At the HSE06 level, an added Cl atom (bonded to 1 O at 1.67 Å and 1 Zr at 3.13 Å with an angle of 105°; 0.5 Å into the amorphous SiO2 from the interface) at an O vacancy with added Cl (charge +3; 0.5 Å into the amorphous SiO2 from the interface) in a stack of interface model of orthorhombic Hf0.5Zr0.5O2(100) on a-SiO2 (remark: one small model of the interface; the alloy is an ordered stand-in) shows a ground-state Cl partial charge from intrinsic atomic orbitals of 0.39 e.